{"compound": "Na2H2Cl3F", "space_group": "Pm", "method": "r2SCAN meta-GGA", "remark": "doubtful: the cell and its end members may not have kept one structure", "alloy formation enthalpy from the Pnnm parent compounds NaHF₂ and NaHCl₂ [meV atom⁻¹]": 19.69}
{"compound": "CuHg₂GaS₄", "space_group": "I4̄", "method": "DFT (PBEsol)", "single-crystal elastic constant C44 [GPa]": 34.20, "highest Γ-point phonon frequency of the simulation cell [cm-1]": 337.5, "polycrystalline Poisson's ratio ν (Hill average)": 0.349, "longitudinal wave velocity of the polycrystalline aggregate [km s⁻¹]": 4.038, "isotropic aggregate VS [km s⁻¹]": 1.946, "Debye temperature ΘD from the average sound velocity [K]": 234.2}
{"compound": "Cd5MgS6", "space_group": "C2/m", "method": "SevenNet-0 (machine-learned potential)", "volume per atom [Å³ per atom]": 20.4}
{"compound": "ZrMoC₂", "space_group": "R3m", "method": "DFT (PBEsol)", "volume per atom [Å³ per atom]": 11.4}
{"compound": "Ca₃Li₂Zn₂P₄", "space_group": "P3̄m1", "method": "r2SCAN meta-GGA", "ρ [g/cm3]": 3.072, "average nearest-neighbor distance ⟨dNN⟩ [Å]": 2.581, "cell parameter a [Å]": 4.128, "length of lattice vector c [Å]": 14.23, "Li-site bond length averaged over the 3 nearest neighbours [Å]": 2.384}
{"compound": "TaWAl₂", "space_group": "Pm", "method": "DFT (PBEsol)", "formation energy [eV per atom]": -0.14}
{"compound": "Ga₂Al₂BSb₅", "space_group": "R3m", "method": "optB88-vdW", "theoretical band gap [eV]": 0.00}
{"compound": "ordered Hg₀.₇₅Zn₀.₂₅S₀.₅Te₀.₅", "space_group": "Pmm2", "system": "-1.2% biaxial strain in the (001) plane", "method": "r2SCAN meta-GGA", "cell parameter a [Å]": 4.255, "lattice parameter b [Å]": 4.316, "length of lattice vector c [Å]": 12.42, "ρ [g/cm3]": 7.179, "average nearest-neighbor distance ⟨dNN⟩ [Å]": 2.603, "shortest S–neighbor distance in the first coordination shell [Å]": 2.420}
{"compound": "Li₂MgSiSe₄", "space_group": "I4̄", "method": "r2SCAN meta-GGA", "lowest q = 0 optical phonon frequency ν_opt (minus sign if imaginary) [cm-1]": 71.33}
{"compound": "Mg₃Sc₃Zn₂Al", "space_group": "P6̄2m", "system": "on the lattice of Mg3Y3Zn2Al", "method": "MS0", "mean density of states in a window of roughly ±0.2 eV centred on EF [states/eV per atom]": 0.586}
{"compound": "CdPb3TeSSe2", "space_group": "Amm2", "method": "r2SCAN meta-GGA", "volume per atom [Å³ per atom]": 29.9}
{"compound": "stannite-type CuZn₂InS₄", "method": "r2SCANh", "theoretical minimum direct energy gap [eV]": 1.908}